Simulation summary

Q: What does r²SCAN+rVV10 give for Sb_Si at the coincidence-site-lattice interface between Si-terminated CoSi$_2$(111) and bilayer graphene (1 solute atom/1.10 nm², supercell matching 3:7 surface cells, rotation θ = 10.9°, ε(graphene) = 0.1%, 0.1%) (remark: not checked against measurements; an idealized interface, with no sites tried inside the graphene)?
A: The free-surface segregation energy from a substitutional site in bulk CoSi2 (negative if bound) (solute on the graphene fracture surface) is 2.46 eV.

Task: estimate the r²SCAN result for Mo occupying an interfacial Si site in the coincidence-matched Si-terminated CoSi$_2$(111)/Ta-terminated WC-type TaN(0001) heterostructure (1 solute per 0.86 nm², 7:12 surface unit cell match, twist angle 10.9°, TaN strain -2.2% and -2.2%) (remark: not checked against measurements; an idealized interface, with no sites tried inside the TaN; may depend strongly on the coverage; the conductor would break within itself first).
Answer: free-surface segregation energy from a substitutional site in bulk CoSi2 (negative if bound) (solute on the CoSi2 fracture surface) -0.31 eV